DFT results

Compound & Case & Theory & ¹¹B isotropic HFCC [MHz] & Axial part b of the boron-11 hyperfine tensor (where A∥ = a + 2b) [MHz] & e²qQ/h for ¹¹B [MHz] & Voronoi spin population of the atom [electrons] \\
\hline
c-boron nitride & C dopant on a B site next to a C dopant on a B site, charge +1, spin 1/2, about Cs symmetry, nucleus: B with 4 N at 1.55 to 1.57 Å, 2.34 Å from the atom with the most spin & DD-PBE0 on HSE06 geometries & 22.3 & 1.80 & 0.34 & 0.022 \\